CaHfAu10 (P6/mmm) by WC => calculated energy gap 0.00 eV
21R-SiC (R3m), +1.5% biaxial strain in the (11-20) plane by DFT-LDA => calculated energy gap 1.63 eV [experiment: unstrained SiC (21R, R3m): band gap 2.86 eV (4.2 K, indirect, exciton gap (exciton binding energy not added))]
zinc-blende WC by rev-vdW-DF2 => calculated energy gap 0.00 eV [experiment: WC (P-6m2): band gap 0 eV (a metal, no gap)]
InGaAl3P5 (Imm2), under biaxial strain of +1.2% in the (010) plane by r²SCAN => calculated energy gap 1.62 eV